Computed values

| Compound | Symmetry | Case | Method | Remark | Result |
|---|---|---|---|---|---|
| As dangling bond (backed by one As, one Ga and one In) with added O near the interface of Al2O3 on As-terminated In0.5Ga0.5As(001) | - | in the In0.5Ga0.5As, 0.9 Å away from interface 1 with Al2O3, top (001) face, arsenic termination | DFT-HSE06 | one site in one model; the passivant doesn't stay bonded at the defect; the defect moves or rebonds away from this site; this method missed its lab check | isotropic As-75 hyperfine coupling of the atom with the most spin (charge state -2) 184.2 MHz |
| amorphous In-Ga-O with In:Ga = 3:1 | - | O atom (bonded to 4 In; 2.74 Å from the defect) at an O vacancy (charge +2; the missing O was bonded to 3 In; nearest metals In at 2.5 Å, In at 2.6 Å, In at 2.9 Å, Ga at 3.1 Å and In at 3.2 Å) | DFT-r2SCAN | not checked against measurements; a learned potential made the glass; includes a lasting rearrangement of the glass; without the cell's charged background, about 0.2 eV higher per unit of positive charge; with the core hole its sign may differ | initial-state O 1s binding-energy shift (relative to its element's mean in the defect-free film) 0.94 eV; initial-state O 1s binding-energy shift (relative to the same atom without the defect) 0.28 eV |
| diamond(111), with one H on each top C atom, after adsorbing 1.1 O per nm² | - | 0.88 nm² cell | r2SCAN+rVV10 | - | number of broken back bonds in the cell 0 |
| the aqueous cleavage of the Si-O bond of SiF3-OSiH3 (a cluster model of SiO2) by H3PO4 | - | 3 further explicit waters, etchant at 1 mol/L, associative path | PBE0-D3(BJ)/SMD//B3LYP-D4 | this method missed its lab check | Gibbs energy of the product complex relative to the separated reactants (25 °C) 23.5 kJ/mol |
| zircon (ZrSiO4) | - | P replacing Si adjacent to N replacing O, energetically preferred configuration in each charge state | DFT-r2SCAN | not checked against measurements | transition level above valence band (+1/0) 0.92 eV; pressure coefficient of the transition level's height above the valence band (+1/0) -6 meV/GPa; pressure coefficient of the transition level's depth below the conduction band (+1/0) 33 meV/GPa |
| zinc-blende gallium monoarsenide | - | Si replacing Ga adjacent to O replacing As, energetically preferred configuration in each charge state | DFT-r2SCAN | - | lowest principal value of the elastic dipole (positive if it expands the crystal) (charge 0) -16.0 eV; middle principal value of the elastic dipole (positive if it expands the crystal) (charge 0) -13.1 eV; highest principal value of the elastic dipole (positive if it expands the crystal) (charge 0) 0.1 eV |
| dissociation of adsorbed CH3CH2I into adsorbed CH3CHI and H on Ru(0001) with 1.3 preadsorbed ethylbenzene molecules per nm² | - | 1.59 nm² cell, PhEt: ethylbenzene | r2SCAN+rVV10//rev-vdW-DF2 | the same calculation in rev-vdW-DF2 missed its lab check on clean surfaces' barriers; any barrier to entering the layer is left out; further bonds break past the saddle; the top lies below the separated reactants or products | energy of the transition state relative to the gas-phase reactant -0.49 eV |
| NbSi2 | P6222 | interstitial B next to a vacancy of Nb, in a hole beside the vacant site | RPBE | not checked against measurements | formation energy relative to that of off-center B on Nb's site -0.97 eV; formation energy relative to that of B's most stable site (extreme Nb-rich limit, where a native defect costs no energy) 4.40 eV; formation energy relative to that of B's most stable site (extreme Si-rich limit, where a native defect costs no energy) 0.00 eV; formation energy relative to that of B's most stable site (chemical potentials midway between their two extremes) 1.73 eV |
| Re (rhenium) | P6_3/mmc | freestanding 1.91-nm-thick (10-10)-oriented thin film, 16 atomic planes, top and bottom Re-terminated and truncated 0.80 Å above the next plane, [1-210] transport at 300 K | PBEsol + non-self-consistent spin-orbit coupling on rescaled r2SCAN geometries | not checked against measurements | ballistic conductance per width (Fermi level shifted by -0.2 eV) 23.4 G₀/nm; ballistic conductance per width (Fermi level shifted by -0.1 eV) 21.7 G₀/nm; ballistic conductance per width (Fermi level shifted by +0.1 eV) 22.1 G₀/nm; ballistic conductance per width (Fermi level shifted by +0.2 eV) 22.1 G₀/nm |
| bare tetragonal SrTiO3(001), TiO2-ended | - | ordered monolayer of the amine C10H6F17N (R-NH2 → RNH2*, R = 1H,1H,2H,2H-perfluorodecyl), 2-molecule cell, 2.2 molecules/nm² | rev-vdW-DF2 | this kind of calculation missed its lab check; such changes were mostly too negative | change in work function on coating (the step in the vacuum level, with no band bending) -0.97 eV |
| additional O atom in a-Ni60Nb40 | - | single-cell result, most stable binding site, local environment Nb 2.07, 2.07, 2.10, 2.27, 2.45 Å | DFT-r2SCAN | a learned potential made the glass | Bader charge of O -1.30 e; rough partial volume of O 5.4 Å³; largest displacement of a host atom (one of Nb) 0.40 Å |
| wurtzite AlN | P63mc | Si on Al's site next to a vacancy of N, charge -1, spin 1/2, about Cs symmetry, nucleus: N with 4 Al at 1.86 to 1.93 Å, 3.52 Å from the atom with the most spin, mean of 2 alike | PBEsol on HSE06 geometries | - | isotropic ¹⁴N hyperfine coupling a 24.9 MHz; axial ¹⁴N hyperfine coupling b (A∥ = a + 2b) 2.25 MHz; quadrupole coupling eQVzz/h of ¹⁴N -0.23 MHz; net spin on the atom (in its Voronoi cell) 0.055 electrons |
| single Zr adatom at an A step (with a square microfacet) of Cu(111) | - | - | r2SCAN+rVV10 | this method missed its lab check on barriers; the adatom is metastable, as it's lower once it enters or rearranges the surface | hopping barrier on the upper terrace 0.058 eV; hopping barrier along the step's foot 0.188 eV; barrier for descending the step by a hop, from its upper edge 1.091 eV; Ehrlich-Schwoebel barrier by a hop (descent saddle less terrace saddle) 1.033 eV; Ehrlich-Schwoebel barrier by exchange (descent saddle less terrace saddle) 0.246 eV |
| SiF3CH3(ads) on Pt(111) | - | - | rev-vdW-DF2 | - | zero-point energy change on adsorption 0.01 eV; net Bader charge on the adsorbate -0.03 e; work function change on adsorption (one adsorbate per 1.29 nm²) -0.05 eV; highest harmonic wavenumber of the adsorbate 3040 cm-1 |
| N dangling bond + F, backed by two Si, near the interface of Si3N4 on polar GaN faces | - | 5.4 Å into amorphous Si3N4 from interface 1 (Ga face, (0001), of GaN) | DFT-HSE06 | one site in one model; the passivant doesn't stay bonded at the defect; the defect moves or rebonds away from this site | net spin moment (charge state -2) 0.00 μB; length of the F atom's shortest bond, to Si (charge state -2) 1.579 Å; intrinsic atomic orbital (IAO) charge of the F atom (charge state -2) -0.54 e |
| Cd-substituted GaAlAs2 (P-4m2, 6.25% of Al atoms replaced, dopant density 6.8×10²⁰ cm⁻³) | - | atomically ordered alloy, neutral dopants on a regular lattice, r2SCAN cell of the dopant-free crystal, SOC off | LAK on r2SCAN geometries | the same calculation in HSE06 missed its lab check | rise of the absorption edge (undoped host with as many holes in rigid bands) 0.220 eV; optical effective mass (undoped host with as many holes in rigid bands) 0.498 m_e; unscreened plasma energy (undoped host with as many holes in rigid bands) 1.38 eV |
| amorphous Ga-Zn-O with Ga:Zn = 1:2 | - | Zn atom (with a share of the trapped electrons; neighbours O at 1.90 and 2.13 Å; nearest metal Zn at 2.38 Å; 1.71 Å from the defect) at an O vacancy with one H 4.0 Å away (charge -1; as H on metal; the missing O was bonded to 1 Ga and 2 Zn; the metals nearest to the vacant site are Zn at 1.4 Å, Zn at 1.7 Å, Ga at 2.1 Å, Ga at 3.1 Å and Zn at 3.2 Å) | HSE06 ΔSCF on r2SCAN geometries | not checked against measurements; a learned potential made the glass; metals trap two of the electrons, and in HSE06 such forms are almost never as stable as charge +1; without the cell's charged background, about 0.2 eV higher per unit of positive charge | core-level Zn 2p binding-energy shift (relative to its element's mean in the defect-free film) -0.03 eV |
| luzonite Ga0.75Al0.25As | - | Hf replacing Al, ordered compound, μ_i set to the pure elements | r2SCAN with HSE06 band edges | not checked against measurements | formation energy with Fermi level in mid gap 0.97 eV; most stable charge with Fermi level in mid gap 1 e |
| Al-substituted InP (F-43m, 1.56% Al occupancy on the In site, 3.1×10²⁰ cm⁻³) | - | periodic dopant array, charge state q = 0, cell fixed to the undoped r2SCAN+rVV10 lattice, no SOC | DFT-r2SCAN | not checked against measurements | number of free carriers per dopant in the host's bands 0.00 |
| Al on Hf's site in a stack of monoclinic HfO2(010) between TiN(001) electrodes with 7.5 more O per nm² | - | 8.5 Å from the electrode's outer plane at interface 1, in the monoclinic HfO2, at a site bonded to 7 O, 9.4×10¹³ per cm² | LAK | one site in one model | charge state at the electrode's Fermi level -1 e; number of Bader electrons that the electrode gains from the defect -0.36; Bader charge of the Al atom 2.60 e |
| N substituting for O, with H added, near the a-SiO2/a-InGaZnO4 interface | - | z = 6.5 Å into amorphous InGaZnO4, with z = 0 at interface 1 | DFT-r2SCAN | one site in one model; not checked against measurements | binding energy (positive if bound) relative to a free H atom (charge 0 before and after) 4.35 eV; binding energy (positive if bound) relative to a free H atom (Fermi level at the CBM of amorphous InGaZnO4) 3.76 eV |
| vitreous GeO2 | - | reaction Ge-O + NH3 → Ge-NH2 + H-O of one molecule with one Ge-O bond, for the bond with the lowest-lying transition state identified | r2SCAN+rVV10 | barely checked against measurements; a learned potential made the glass; probably about 0.2 eV too low, to judge by coupled cluster on molecules; not counting bonds whose product is barely a minimum | activation barrier (from the molecule's lowest state beside the bond) 0.61 eV |
| amorphous Ga-Zn-O with Ga:Zn = 2:1 | - | O atom (bonded to 2 Ga and 1 Zn; 3.53 Å from the defect) at an O vacancy holding one H (charge +1; as H on metal; the missing O was bonded to 2 Ga and 1 Zn; nearest metals Ga at 2.1 Å, Zn at 2.4 Å, Ga at 2.5 Å, Ga at 2.6 Å and Zn at 3.2 Å) | DFT-r2SCAN | such values missed their lab check; a learned potential made the glass | quadrupole coupling C_Q of ¹⁷O 6.58 MHz; field-gradient asymmetry η 0.48 |
| reaction Al(N(CH3)2)2(acac)* → Al(N(CH3)2)(acac)* + N(CH3)2* on Al/Cu-terminated θ-CuAl2(101) | - | acac: acetylacetonate | optB88-vdW//rev-vdW-DF2 | the same calculation in rev-vdW-DF2 missed its lab check | activation barrier from the adsorbed reactant 0.15 eV; energy of the transition state relative to the gas-phase reactant -2.12 eV |